With r²SCAN, we obtain for rhombohedral Rh3Te8 in R-3, No. 148 a superconducting Tc (mu* = 0.10) of 0.23 K and a superconducting Tc (mu* = 0.16) of 0.00 K. Calculations on Cr3Si-type Mo3Os with r²SCAN yield a superconducting Tc (mu* = 0.10) of 19 K and a superconducting Tc (mu* = 0.16) of 15 K. Calculations on hexagonal Mg2Ga in P-62c, No. 190 with r²SCAN yield a superconducting Tc (mu* = 0.10) of 0.94 K and a superconducting Tc (mu* = 0.16) of 0.22 K. With r²SCAN, we obtain for tetragonal Sc3MgCu2 in P4/mmm, No. 123 a superconducting Tc (mu* = 0.10) of 1.3 K and a superconducting Tc (mu* = 0.16) of 0.44 K.